First-principles data

crystal	space group	functional	result
manganese bismuth selenide	Fd-3m	r2SCAN+rVV10	average volume of bismuth atoms by Bader partitioning 23.3 Å³; average volume of manganese atoms by Bader partitioning 16.1 Å³; average volume of selenium atoms by Bader partitioning 34.5 Å³
Cu5FeO8	F-43m	r2SCAN+U	average volume of copper atoms by Bader partitioning 8.4 Å³; average volume of iron atoms by Bader partitioning 9.5 Å³; average volume of oxygen atoms by Bader partitioning 11.2 Å³
FeInZrSe₃	Cmcm	r²SCAN	average volume of iron atoms by Bader partitioning 13.2 Å³; average volume of indium atoms by Bader partitioning 26.8 Å³; average volume of zirconium atoms by Bader partitioning 14.0 Å³; average volume of selenium atoms by Bader partitioning 29.5 Å³
La2RhSn2	C2/m	r²SCAN	average volume of lanthanum atoms by Bader partitioning 24.7 Å³; average volume of rhodium atoms by Bader partitioning 25.9 Å³; average volume of tin atoms by Bader partitioning 33.2 Å³
Ba₄LuPt₃O₁₂	C2/m	r²SCAN	average volume of barium atoms by Bader partitioning 23.2 Å³; average volume of lutetium atoms by Bader partitioning 11.2 Å³; average volume of platinum atoms by Bader partitioning 12.2 Å³; average volume of oxygen atoms by Bader partitioning 13.1 Å³
MoMnCo₂	Fm-3m	r²SCAN	average volume of molybdenum atoms by Bader partitioning 14.6 Å³; average volume of manganese atoms by Bader partitioning 10.9 Å³; average volume of cobalt atoms by Bader partitioning 12.6 Å³
BaPtPuO6	P-31c	r²SCAN	average volume of barium atoms by Bader partitioning 26.4 Å³; average volume of platinum atoms by Bader partitioning 12.6 Å³; average volume of plutonium atoms by Bader partitioning 14.1 Å³; average volume of oxygen atoms by Bader partitioning 15.4 Å³
MgAgAs-type YAuPb	-	r²SCAN	average volume of yttrium atoms by Bader partitioning 16.9 Å³; average volume of gold atoms by Bader partitioning 29.6 Å³; average volume of lead atoms by Bader partitioning 32.0 Å³
VBrF	C2/m	r2SCAN+U+rVV10	average volume of vanadium atoms by Bader partitioning 11.6 Å³; average volume of bromine atoms by Bader partitioning 32.9 Å³; average volume of fluorine atoms by Bader partitioning 13.7 Å³
KAl₅S₈	C2/m	r²SCAN	average volume of potassium atoms by Bader partitioning 20.9 Å³; average volume of aluminum atoms by Bader partitioning 4.7 Å³; average volume of sulfur atoms by Bader partitioning 27.5 Å³
Ba₇H₁₂At₂	P-6	r²SCAN	average volume of barium atoms by Bader partitioning 27.7 Å³; average volume of hydrogen atoms by Bader partitioning 13.9 Å³; average volume of astatine atoms by Bader partitioning 46.7 Å³
Cs₂RbNpF₈	I-4m2	r2SCAN+U	average volume of cesium atoms by Bader partitioning 34.9 Å³; average volume of rubidium atoms by Bader partitioning 26.8 Å³; average volume of neptunium atoms by Bader partitioning 14.2 Å³; average volume of fluorine atoms by Bader partitioning 15.7 Å³
La₂Rh₂H₅	Imma	r²SCAN	average volume of lanthanum atoms by Bader partitioning 20.5 Å³; average volume of rhodium atoms by Bader partitioning 20.0 Å³; average volume of hydrogen atoms by Bader partitioning 5.2 Å³
CaSc4Cu5	P4/mmm	r²SCAN	average volume of calcium atoms by Bader partitioning 14.6 Å³; average volume of scandium atoms by Bader partitioning 11.7 Å³; average volume of copper atoms by Bader partitioning 23.4 Å³
RbGaH₃	Imm2	r²SCAN	average volume of rubidium atoms by Bader partitioning 30.1 Å³; average volume of gallium atoms by Bader partitioning 20.8 Å³; average volume of hydrogen atoms by Bader partitioning 14.1 Å³
BaPd₂S₃	P4₁2₁2	r²SCAN	average volume of barium atoms by Bader partitioning 28.5 Å³; average volume of palladium atoms by Bader partitioning 20.1 Å³; average volume of sulfur atoms by Bader partitioning 24.9 Å³
Sc₂PdPt₉	P4/mmm	r²SCAN	average volume of scandium atoms by Bader partitioning 9.0 Å³; average volume of palladium atoms by Bader partitioning 13.9 Å³; average volume of platinum atoms by Bader partitioning 17.2 Å³
Cs₆NbP₄	P6₃mc	r2SCAN+rVV10	average volume of cesium atoms by Bader partitioning 40.1 Å³; average volume of niobium atoms by Bader partitioning 16.3 Å³; average volume of phosphorus atoms by Bader partitioning 41.3 Å³
NiCoAs₂S₂	P2₁	r²SCAN	average volume of nickel atoms by Bader partitioning 10.8 Å³; average volume of cobalt atoms by Bader partitioning 10.4 Å³; average volume of arsenic atoms by Bader partitioning 16.7 Å³; average volume of sulfur atoms by Bader partitioning 17.4 Å³
NaGeBr3	R3c	r2SCAN+rVV10	average volume of sodium atoms by Bader partitioning 9.8 Å³; average volume of germanium atoms by Bader partitioning 18.8 Å³; average volume of bromine atoms by Bader partitioning 39.5 Å³
FeCoRhIr	Pmmm	r²SCAN	average volume of iron atoms by Bader partitioning 9.6 Å³; average volume of cobalt atoms by Bader partitioning 10.1 Å³; average volume of rhodium atoms by Bader partitioning 15.1 Å³; average volume of iridium atoms by Bader partitioning 17.3 Å³
C13H13NOSe	P-1	r2SCAN+rVV10	average volume of carbon atoms by Bader partitioning 10.1 Å³; average volume of hydrogen atoms by Bader partitioning 6.1 Å³; average volume of oxygen atoms by Bader partitioning 16.7 Å³; average volume of nitrogen atoms by Bader partitioning 11.1 Å³; average volume of selenium atoms by Bader partitioning 36.3 Å³
HfVInC	P-6m2	r²SCAN	average volume of hafnium atoms by Bader partitioning 13.8 Å³; average volume of vanadium atoms by Bader partitioning 10.7 Å³; average volume of indium atoms by Bader partitioning 24.8 Å³; average volume of carbon atoms by Bader partitioning 12.8 Å³
BaPt₄Si₄	I4/m	r²SCAN	average volume of barium atoms by Bader partitioning 25.8 Å³; average volume of platinum atoms by Bader partitioning 24.5 Å³; average volume of silicon atoms by Bader partitioning 10.7 Å³
KAuZrTe₂Se	P2₁/m	r2SCAN+rVV10	average volume of potassium atoms by Bader partitioning 21.3 Å³; average volume of gold atoms by Bader partitioning 23.1 Å³; average volume of zirconium atoms by Bader partitioning 14.4 Å³; average volume of tellurium atoms by Bader partitioning 39.6 Å³; average volume of selenium atoms by Bader partitioning 35.0 Å³
RhCu₂	P-3m1	r²SCAN	average volume of rhodium atoms by Bader partitioning 14.5 Å³; average volume of copper atoms by Bader partitioning 11.4 Å³
Ba₂(HF)₃(AsF₆)(BF₄)₂F	P6₃/mmc	r²SCAN	average volume of barium atoms by Bader partitioning 23.4 Å³; average volume of boron atoms by Bader partitioning 1.0 Å³; average volume of arsenic atoms by Bader partitioning 5.0 Å³; average volume of hydrogen atoms by Bader partitioning 0.9 Å³; average volume of fluorine atoms by Bader partitioning 16.0 Å³
BiSb₂Te₄	R-3m	r2SCAN+rVV10	average volume of bismuth atoms by Bader partitioning 28.3 Å³; average volume of antimony atoms by Bader partitioning 27.8 Å³; average volume of tellurium atoms by Bader partitioning 36.4 Å³
Au₃Sn₂Sb₂	C2/m	r2SCAN+rVV10	average volume of gold atoms by Bader partitioning 23.9 Å³; average volume of tin atoms by Bader partitioning 22.3 Å³; average volume of antimony atoms by Bader partitioning 25.7 Å³
Li₂PbTcCl₈	P-1	r2SCAN+rVV10	average volume of lithium atoms by Bader partitioning 3.8 Å³; average volume of lead atoms by Bader partitioning 24.5 Å³; average volume of technetium atoms by Bader partitioning 12.4 Å³; average volume of chlorine atoms by Bader partitioning 30.7 Å³
1T-platinum diselenide	P-3m1	r2SCAN+rVV10	average volume of platinum atoms by Bader partitioning 17.9 Å³; average volume of selenium atoms by Bader partitioning 22.8 Å³
SrCaZnP2	Cmc21	r²SCAN	average volume of strontium atoms by Bader partitioning 19.4 Å³; average volume of calcium atoms by Bader partitioning 15.0 Å³; average volume of zinc atoms by Bader partitioning 16.7 Å³; average volume of phosphorus atoms by Bader partitioning 35.7 Å³